{"formula": "ordered Mg0.5Hg0.25Zn0.25S", "sg": "P3m1", "case": "(11-20) surface plane, 9.9 Å thick film", "xc": "hybrid DFT (HSE06)", "calculated band gap [eV]": 2.8}
{"formula": "TiMnCu4Ga2", "sg": "P4/mmm", "xc": "DFT (r2SCAN)", "calculated band gap [eV]": 0.0}
{"formula": "Sc3RuGa2Al3", "sg": "P-62m", "case": "(10-10) surface plane, 22.9 Å thick film", "xc": "hybrid DFT (HSE06)", "calculated band gap [eV]": 0.0}
{"formula": "ordered SrTe1.5Se1.5", "sg": "Cm", "xc": "mTASK", "calculated band gap [eV]": 1.5}
{"formula": "ordered In0.5Al0.5Po", "sg": "I4/mcm", "xc": "WC", "calculated band gap [eV]": 0.0}
{"formula": "Sn3Ge2C3", "sg": "R3m", "xc": "revTPSS", "calculated band gap [eV]": 0.0}
{"formula": "aluminum selenide", "sg": "P3m1", "expt.": "Al2Se3 (α): band gap 3.1 eV", "xc": "rVV10", "calculated band gap [eV]": 1.4}
{"formula": "Sr2Ni2As2N", "sg": "C2/m", "xc": "hybrid DFT (HSE06)", "calculated band gap [eV]": 0.0}
{"formula": "NbPt2", "sg": "I4/mmm", "case": "(110) surface plane, 9.6 Å thick film", "xc": "vdW-DF-cx", "calculated band gap [eV]": 0.0}
{"formula": "HfTa5Ag2", "sg": "P-4m2", "xc": "hybrid DFT (HSE06)", "calculated band gap [eV]": 0.0}
{"formula": "Y3Ni2CuAl3", "sg": "P-62m", "case": "(10-10) surface plane, 18.1 Å thick film", "xc": "hybrid DFT (HSE06)", "calculated band gap [eV]": 0.0}
{"formula": "BaNiGe2", "sg": "R-3m", "xc": "hybrid DFT (HSE06)", "calculated band gap [eV]": 0.0}
{"formula": "Cd2HgTe3", "case": "thin (010)-oriented layer, ≈14-Å-thick layer, film plane {110} in the underlying cubic frame, outermost Te exchanged for S", "xc": "hybrid DFT (HSE06)", "calculated band gap [eV]": 1.3}
{"formula": "BaCaZnP2", "sg": "Cmc21", "xc": "hybrid DFT (HSE06)", "calculated band gap [eV]": 1.3}
{"formula": "ordered YInSe0.5S2.5", "sg": "Cm", "xc": "optB88-vdW", "calculated band gap [eV]": 0.6}
{"formula": "Y3CTe", "sg": "Cmcm", "xc": "DFT-PBEsol", "calculated band gap [eV]": 0.0}
{"formula": "SrCa2O3", "sg": "P-3m1", "case": "(10-10) surface plane, 6.0 Å thick film", "xc": "DFT-PBEsol", "calculated band gap [eV]": 0.7}
{"formula": "MgHf4Zr5", "sg": "P4/mmm", "case": "(110) surface plane, 8.9 Å thick film", "xc": "hybrid DFT (HSE06)", "calculated band gap [eV]": 0.0}
{"formula": "Ca8Rh", "sg": "Fm-3m", "case": "(111) surface plane, 19.1 Å thick film", "xc": "HISS", "calculated band gap [eV]": 0.0}
{"formula": "Au4Si", "sg": "I-42m", "case": "(110) surface plane, 8.0 Å thick film", "xc": "HSEsol", "calculated band gap [eV]": 0.0}
{"formula": "CsMgAgS2", "sg": "Cmme", "xc": "DFT (r2SCAN)", "calculated band gap [eV]": 2.8}
{"formula": "Nb3VO10", "sg": "P1", "xc": "evGW0@PBEsol", "calculated band gap [eV]": 3.9}
{"formula": "CaLa4Ag5", "sg": "P4/mmm", "case": "(110) surface plane, 7.8 Å thick film", "xc": "BLYP", "calculated band gap [eV]": 0.0}
{"formula": "lanthanum vanadite", "sg": "Pnma", "case": "(100) surface plane, 11.0 Å thick film", "expt.": "bulk LaVO3 (perovskite, Pnma): optical gap 1.0 eV (approximate value)", "xc": "EV93", "remark": "not the ground state", "calculated band gap [eV]": 0.0}